Calculated properties

DFT (LDA) run on SnHgAg2Se2S2 (C2, monoclinic) finished: theoretical VBM–CBM gap = 0.00 eV
vdW-DF2 run on PbZr2GeS6Se2 (Cm, monoclinic) finished: theoretical VBM–CBM gap = 0.56 eV
hybrid DFT (HSE06) run on Fe2TiZr (P4/mmm, tetragonal) finished: theoretical VBM–CBM gap = 0.00 eV
PBEsol+SOC run on NiV (Pm-3m, cubic) finished: theoretical VBM–CBM gap = 0.00 eV
DFT (LDA) run on Rh2CdIn3 (Fmmm) finished: theoretical VBM–CBM gap = 0.00 eV
hybrid DFT (HSE06) run on Cd2MgS3 (I-4m2, tetragonal) finished: theoretical VBM–CBM gap = 2.77 eV
hybrid DFT (HSE06) run on Hg3MgTeSe3 (Cm, monoclinic) finished: theoretical VBM–CBM gap = 0.71 eV
r2SCAN+D4 run on Be2Si2PBi3 (C2, monoclinic) finished: theoretical VBM–CBM gap = 0.47 eV